{"formula": "MoCl4 adsorbed on Mo(110)", "xc": "detailed balance with unit sticking on optB88-vdW//rev-vdW-DF2", "remark": "the same calculation in rev-vdW-DF2 missed its lab check on binding energies; some starts fell apart, so it may be short-lived", "desorption rate constant at 200 °C, log10(k/s⁻¹)": -41.0, "desorption rate constant at 300 °C, log10(k/s⁻¹)": -30.7, "desorption rate constant at 400 °C, log10(k/s⁻¹)": -23.5}
{"formula": "surface-bound PH₃ on PtSi (011) in the b < a < c axis setting, Si-terminated", "xc": "detailed balance with unit sticking on r2SCAN+rVV10//rev-vdW-DF2", "remark": "the same calculation in rev-vdW-DF2 missed its lab check on binding energies", "desorption rate constant at 200 °C, log10(k/s⁻¹)": 5.8, "desorption rate constant at 300 °C, log10(k/s⁻¹)": 7.5, "desorption rate constant at 400 °C, log10(k/s⁻¹)": 8.6}
{"formula": "dmbd adsorbed on Ru(10-11)", "case": "dmbd: 2,3-dimethylbutadiene", "xc": "detailed balance with unit sticking on r2SCAN+rVV10//rev-vdW-DF2", "remark": "the same calculation in rev-vdW-DF2 missed its lab check on binding energies", "desorption rate constant at 200 °C, log10(k/s⁻¹)": -14.9, "desorption rate constant at 300 °C, log10(k/s⁻¹)": -9.1, "desorption rate constant at 400 °C, log10(k/s⁻¹)": -5.0}
{"formula": "CH₃CHCH₂ adsorbed on the Co (0001) facet", "xc": "detailed balance with unit sticking on r2SCAN+rVV10//rev-vdW-DF2", "remark": "the same calculation in rev-vdW-DF2 missed its lab check on binding energies", "desorption rate constant at 200 °C, log10(k/s⁻¹)": 3.4, "desorption rate constant at 300 °C, log10(k/s⁻¹)": 5.8, "desorption rate constant at 400 °C, log10(k/s⁻¹)": 7.5}